Calculated properties

Formula  Space group  Case  Functional  Remark  Result
cubic Ag4YBa  F-43m, cubic  on the lattice of BaYPt4  r2SCAN  -  reflectance at 589 nm 69.37 %; refractive index at 589 nm 1.829; extinction coefficient at 589 nm 3.986; refractive index at 193 nm 1.319; extinction coefficient at 193 nm 1.899
tetragonal PtFr2F5  P4/mmm, tetragonal  -  r2SCAN  doubtful: the k-mesh, or the interpolation on it, may be too coarse  reflectance at 589 nm 1.471 %; refractive index at 589 nm 0.791; extinction coefficient at 589 nm 0.060
Al4N2PAs  Pmm2  -  SG4  -  reflectance at 589 nm 26.84 %; refractive index at 589 nm 2.939; extinction coefficient at 589 nm 0.742; refractive index at 193 nm 1.715; extinction coefficient at 193 nm 1.809
tetragonal Al3NiPt2  P-4m2, tetragonal  -  TM  -  reflectance at 589 nm 64.72 %; refractive index at 589 nm 2.398; extinction coefficient at 589 nm 3.954; refractive index at 193 nm 1.007; extinction coefficient at 193 nm 1.783